Computed values

Calculations on the neutral hydrogen interstitial (H_i) in Pd3 Se4 Y1 (No. 223) (32-atom cell) with optB88-vdW yield a calculated E_LUMO − E_HOMO of 0.000 eV.

Calculations on a (11-20)-oriented film of Ca1 P2 Zr1 (about 9 Å thick (on the ordered crystal's own axes), with Mg for the outermost Ca) with DFT-PBEsol yield an average nearest-neighbour interatomic distance of 2.582 Å, a distance between the outermost atomic planes of 7.807 Å and a minimum distance d_min from a substitution site to any atom in the rest of the slab of 2.548 Å.

Calculations on a neutral strontium vacancy (VSr) in As4 Ba2 In2 Sr1 (No. 2) (36-atom cell, from the pure elements) with DFT-PBEsol yield an energy of formation of 3.48 eV.

With DFT (r2SCAN), we obtain for Ca2PdAl3 (R-3m) an a-axis length of 5.552 Å and a unit cell dimension c of 13.55 Å.

With MACE-MPA-0 (machine-learned potential), we obtain for Nb4CrN5 (I4/m) a softest optical mode frequency at q = 0 (negative if unstable) of 48.27 cm^-1.

With AM05, we obtain for Mn substituting for Co in SrCo2C2 (I4/mmm) (1 in 10) a density of states within about 0.4 eV of the Fermi energy of 0.362 states/eV per atom.

Calculations on a neutral nickel vacancy (VNi) (next to 4 Ag, 4 Co and 4 Ni) in Ag1 Co4 Ni3 (No. 115) (32-atom cell) with DFT (r2SCAN) yield an average outward movement of the atoms coordinating the defect site of -0.010 Å and a largest host-atom relaxation distance of 0.122 Å.

Calculations on HfNi2Si2 (I4/mmm) with DFT (r2SCAN) yield a density of states within about 0.4 eV of the Fermi energy of 0.524 states/eV per atom.

Calculations on Hf6NbC4N3 (Cm) with v2-sregTM yield a density of states within about 0.4 eV of the Fermi energy of 0.211 states/eV per atom.

Calculations on a neutral arsenic vacancy (VAs) (site 2 of 2) in ordered GaAs0.4Sb0.6 (No. 8) (30-atom cell, from the pure elements) with DFT (r2SCAN) (remark: doubtful) yield an energy of formation of 3.31 eV.

Calculations on oP10-chromium tetraboride with MACE-MPA-0 (machine-learned potential) yield a ΔEf of -0.32 eV per atom.

Calculations on substitutional hafnium on the titanium site (HfTi) in L12 titanium trialuminide (No. 221) (1 in 8) with r2SCAN+D3(BJ)-ATM yield a substitution energy of 0.08 eV.

With DFT-PBEsol, we obtain for the (100) surface of CaGa2Al2 (P4/nmm) (6.4 Å film) a density of states within about 0.2 eV of the Fermi energy of 0.503 states/eV per atom.

With optB86b-vdW, we obtain for substitutional iridium on the indium site (IrIn) in TiAl3-type Pd3In (1 in 8) a density of states within about 0.4 eV of the Fermi energy of 0.762 states/eV per atom.

Calculations on Ga substituting for Sn in Ag6SnSb (P4/mmm) (1 in 4) with DFT-PBEsol yield a density of states within about 0.4 eV of the Fermi energy of 0.289 states/eV per atom.

Calculations on Mg4BC (P3m1) with MVS yield a density of states within about 0.4 eV of the Fermi energy of 0.243 states/eV per atom.

With r2SCAN+SOC, we obtain for the Cu2 Mg1 Se3 Si1 Te1 (010) surface (No. 8) (4.1 Å film) an electron affinity χ of 3.66 eV.

Calculations on the ordered LaTe0.75S0.25 (11-20) surface (No. 166) (4.4 Å film) with PET-OMat-S (machine-learned potential) yield a surface formation energy of 0.69 J m-2.

Calculations on a neutral copper vacancy (VCu) in Al1 Ca1 Cu2 (No. 194) (32-atom cell) with mBEEF yield a density of states within about 0.4 eV of the Fermi energy of 0.452 states/eV per atom.

Calculations on Sr2FeRuO6 (Fm-3m) with MS2 yield a volume of 12.1 Å^3/atom.

Calculations on Ba1 Cu2 Sb2 Se6 (No. 2) with hybrid DFT (HSE06) yield a calculated largest eigenvalue gap in the neighborhood of the Fermi level of 1.089 eV and a calculated E_LUMO − E_HOMO of 1.089 eV.

With hybrid DFT (HSE06), we obtain for ordered Mg0.4Cd0.6S0.8Te0.2 (No. 119) a calculated largest eigenvalue gap in the neighborhood of the Fermi level of 1.714 eV and a calculated E_LUMO − E_HOMO of 1.714 eV.

With AM05, we obtain for Co1 Pt3 Si4 Zr2 (No. 115) a density of states within about 0.4 eV of the Fermi energy of 0.330 states/eV per atom.

Calculations on Ag2 Ba1 Hf1 Se4 (No. 23) with HSE03 yield a calculated E_gap of 1.47 eV.

Calculations on B1 C3 Mo4 Ta2 (No. 38) with TM yield a volume of 11.5 Å^3/atom.

With SCAN+rVV10, we obtain for the Ir1 O4 Y1 (001) surface (No. 14) (10.8 Å film) a work function φ of 4.85 eV.

With vdW-DF3-opt2, we obtain for the Ag1 Zn4 (001) surface (No. 12) (16.5 Å film) (remark: doubtful) a density of states within about 0.2 eV of the Fermi energy of 0.278 states/eV per atom.

With DFT (r2SCAN), we obtain for the (100) surface of CsAsF4 (C2) (15.2 Å film) an electron affinity χ of 1.86 eV.

With mBEEF, we obtain for Cd1 Pd3 (No. 221) a volume of 15.8 Å^3/atom.

With rev-vdW-DF2, we obtain for the (001) surface of AuAlS2 (C2/c) (8.8 Å film) (remark: doubtful: it includes the strain energy of another functional's geometry) a surface formation energy of 0.52 J m-2.

Calculations on Zn substituting for In (next to 3 In and 6 La) in La3Co2In4 (P3) (1 in 12) with DFT (r2SCAN) (remark: doubtful: a reported test of magnetic order or of stability may not show what is said of it) yield a density of states within about 0.4 eV of the Fermi energy of 0.778 states/eV per atom.

Calculations on Pb substituting for Al (8-fold site) in MnIr2Al3 (P4/mmm) (1 in 12) with r2SCAN+rVV10 yield a density of states within about 0.4 eV of the Fermi energy of 0.298 states/eV per atom, a degree of spin polarisation around EF of -26.93 %, a total spin moment ms of the cell of 11.27 μB and a largest local magnetic moment (spin contribution) of 3.093 μB.